Simulation summary

[r2SCAN+rVV10] EtNH2 adsorbed on bare W(110), molecular adsorption, coverage 0.88 nm⁻²: shortest interfacial N-W bond, adsorbate N to substrate W = 2.27 angstrom, largest change in d(C–N) from the free to the adsorbed molecule = 0.021 angstrom